gas-phase reaction AlH2(Me-amd) → AlH(Me-amd) + H, Me-amd: N,N'-dimethylacetamidinate / PBE0-D3(BJ) (remark: not checked against measurements) / reaction enthalpy at 298 K 345.4 kJ/mol / reaction entropy at 298 K and 1 bar 121 J/(mol K)